Compound  Symmetry  Case  Method  Remark  Result
theta-Al2O3  C2/m  Be on Al's site next to a vacancy of Al, in the lowest form on its migration path  DFT-HSE06  the pair may not be bound; a rival form or path lies close; not checked against measurements  lowest principal elastic dipole moment at charge -4 and E$_F$ = E$_v$ (positive sign: defect expands the lattice) -20.2 eV; median eigenvalue of P$_{ij}$ for q = -4 and E$_F$ = E$_v$ (positive = lattice expansion) -1.6 eV; largest elastic dipole eigenvalue at charge -4, Fermi energy at the valence-band maximum (positive if the lattice expands) 9.3 eV
4H-CSi  P6$_3$mc, #186  pair made of a substitutional vanadium impurity at the silicon site and a substitutional boron impurity at the carbon site, in its lowest form at each charge  DFT-r2SCAN  not checked against measurements  P$_{min}$ (q = 0), lowest principal value of the elastic dipole tensor P$_{ij}$ (P > 0 for expansion) 2.5 eV; intermediate eigenvalue of the elastic dipole tensor in charge state 0 (positive for lattice expansion) 12.0 eV; largest principal value of the elastic dipole tensor in charge state 0 (positive for lattice expansion) 12.0 eV